DFT results

When Ga2TeS2 [I4_1md, no. 109] is calculated with r2SCAN (remark: doubtful: the cell and its end members may not have kept one structure), the mixing enthalpy with respect to I41md Ga2S3 and I41md Ga2Te3 is -37.66 meV per atom.
When Ga2Te2S [Cc, no. 9] is calculated with GAM (remark: doubtful: it includes the strain energy of another functional's geometry), the mixing enthalpy with respect to I41md Ga2S3 and I41md Ga2Te3 is -4.860 meV per atom.